Simulation summary

Within r2SCAN, a FrCrSe2(11-20) slab [R-3m] (7.7 Å thin film) is found to have a net magnetization of 0.75 Bohr magnetons per atom.